r2SCAN+rVV10 run on Cs2ZrP2 in Ibam finished: CBM effective mass = 0.62 m_0
DFT-r2SCAN run on SrMg4Al in Pmma finished: interband ε2 at 0.5 eV = 31, interband ε2 at 0.75 eV = 34, interband ε2 at 1 eV = 41, interband ε2 at 1.25 eV = 52, interband ε2 at 1.5 eV = 52, interband ε2 at 2 eV = 26
DFT-r2SCAN run on Ca2La3Si3O13 in P63/m finished: mean Bader charge on calcium atoms = 1.65 e, mean Bader charge on lanthanum atoms = 2.24 e, mean Bader charge on silicon atoms = 3.30 e, mean Bader charge on oxygen atoms = -1.53 e
DFT-r2SCAN run on Ti4ZnGaC2 in P-6m2 finished: shortest Ti–C bond length = 2.11 Å, shortest Ti–Ga bond length = 2.82 Å, shortest Ti–Zn bond length = 2.86 Å